r²SCAN+rVV10 shifted to the HSE06 gap gives C11H16N2O3 (P-1) a refractive index extrapolated to infinite wavelength of 1.65, a high-frequency dielectric constant ε_∞ of 2.72, an index of refraction n for 589 nm light of 1.67, a birefringence Δn at long wavelengths of 0.154, a birefringence at a wavelength of 589 nm of 0.167 and an Abbe number V_d of 41.
r²SCAN+rVV10 shifted to the HSE06 gap gives Hg2OCl (C2/c, monoclinic) a refractive index extrapolated to infinite wavelength of 2.26, a high-frequency dielectric constant ε_∞ of 5.11, an index of refraction n for 589 nm light of 2.40, a birefringence Δn at long wavelengths of 0.422, a birefringence at a wavelength of 589 nm of 0.526 and an Abbe number V_d of 11. Experiment gives Hg2OCl (C2/c) a refractive index of 2.64 (terlinguaite, at 589 nm, biaxial crystal).
r²SCAN+rVV10 shifted to the HSE06 gap predicts that TlHgPF6 (Cm, monoclinic) has a refractive index extrapolated to infinite wavelength of 1.87, a high-frequency dielectric constant ε_∞ of 3.49, an index of refraction n for 589 nm light of 1.95, a birefringence Δn at long wavelengths of 0.260, a birefringence at a wavelength of 589 nm of 0.350 and an Abbe number V_d of 13.
r²SCAN+rVV10 shifted to the HSE06 gap gives C4H14Br4N2Pd (P21/c, monoclinic) a refractive index extrapolated to infinite wavelength of 2.10, a high-frequency dielectric constant ε_∞ of 4.39, an index of refraction n for 589 nm light of 2.68, a birefringence Δn at long wavelengths of 0.259, a birefringence at a wavelength of 589 nm of 0.978 and a lowest photon energy with direct absorption coefficient α_dir ≥ 1 μm⁻¹ of 2.34 eV.
r²SCAN+rVV10 shifted to the HSE06 gap predicts that Tb7RhI12 (R-3) has a refractive index extrapolated to infinite wavelength of 3.02, a high-frequency dielectric constant ε_∞ of 9.14, an index of refraction n for 589 nm light of 2.38, a birefringence Δn at long wavelengths of 0.418, a birefringence at a wavelength of 589 nm of 0.314 and a lowest photon energy with direct absorption coefficient α_dir ≥ 1 μm⁻¹ of 0.50 eV.
r²SCAN+rVV10 shifted to the HSE06 gap predicts that Cs2AuCl5 (I4mm) has a refractive index extrapolated to infinite wavelength of 2.00, a high-frequency dielectric constant ε_∞ of 4.00, an index of refraction n for 589 nm light of 3.46, a birefringence Δn at long wavelengths of 0.330, a birefringence at a wavelength of 589 nm of 1.164 and a lowest photon energy with direct absorption coefficient α_dir ≥ 1 μm⁻¹ of 2.06 eV.
r²SCAN+rVV10 shifted to the HSE06 gap predicts that Fr2SeCl4 (I4/mmm, tetragonal) has a refractive index extrapolated to infinite wavelength of 1.81, a high-frequency dielectric constant ε_∞ of 3.28, an index of refraction n for 589 nm light of 1.87, a birefringence Δn at long wavelengths of 0.305, a birefringence at a wavelength of 589 nm of 0.358 and an Abbe number V_d of 20.
r²SCAN+rVV10 shifted to the HSE06 gap gives TbDyS2Cl2 (Pmm2, orthorhombic) a refractive index extrapolated to infinite wavelength of 2.10, a high-frequency dielectric constant ε_∞ of 4.40, an index of refraction n for 589 nm light of 2.18, a birefringence Δn at long wavelengths of 0.180, a birefringence at a wavelength of 589 nm of 0.226 and an Abbe number V_d of 19.
r²SCAN+U shifted to the HSE06 gap gives GaCrNbO6 (P42nm, tetragonal) a refractive index extrapolated to infinite wavelength of 2.49, a high-frequency dielectric constant ε_∞ of 6.22, an index of refraction n for 589 nm light of 2.84, a birefringence Δn at long wavelengths of 0.040, a birefringence at a wavelength of 589 nm of 0.052 and a lowest photon energy with direct absorption coefficient α_dir ≥ 1 μm⁻¹ of 1.78 eV.
r²SCAN+rVV10 shifted to the HSE06 gap gives Cs2TlBi (P21/m, monoclinic) a refractive index extrapolated to infinite wavelength of 3.10, a high-frequency dielectric constant ε_∞ of 9.63, an index of refraction n for 589 nm light of 3.16, a birefringence Δn at long wavelengths of 1.220, a birefringence at a wavelength of 589 nm of 1.255 and a lowest photon energy with direct absorption coefficient α_dir ≥ 1 μm⁻¹ of 0.81 eV.
r²SCAN+U+rVV10 shifted to the HSE06 gap predicts that Tl2VCl4 (I4/mmm, tetragonal) has a refractive index extrapolated to infinite wavelength of 1.99, a high-frequency dielectric constant ε_∞ of 3.96, an index of refraction n for 589 nm light of 2.05, a birefringence Δn at long wavelengths of 0.026, a birefringence at a wavelength of 589 nm of 0.029 and an Abbe number V_d of 24.
r²SCAN shifted to the HSE06 gap gives Mg2Sc3TiS8 (R-3m, rhombohedral) a refractive index extrapolated to infinite wavelength of 2.38, a high-frequency dielectric constant ε_∞ of 5.65, an index of refraction n for 589 nm light of 3.14, a birefringence Δn at long wavelengths of 0.078, a birefringence at a wavelength of 589 nm of 0.634 and a lowest photon energy with direct absorption coefficient α_dir ≥ 1 μm⁻¹ of 2.10 eV.